DFT results

formula; space group; system; theory; MLIP hydrogen interstitial migration energy for three-dimensional diffusion [eV]
monoclinic DyNa2O6Tc; P21/c, monoclinic; ion: H, by: interstitial, directions: 3; a learned potential (on structures that it relaxed and DFT didn't); 0.45
cubic FeMg3O4; Pm-3m, cubic; ion: H, by: interstitial, directions: 3; a learned potential (on structures that it relaxed and DFT didn't); 0.43
rhombohedral AlFeLa2O6; R-3, rhombohedral; ion: H, by: interstitial, directions: 3; a learned potential (on structures that it relaxed and DFT didn't); 0.34